DFT results

We ran GFN1-xTB (tight binding) on hexagonal silicon carbide (P6_3/mmc, #194) and found that its E − E(P63mc) is 853.9 meV atom⁻¹.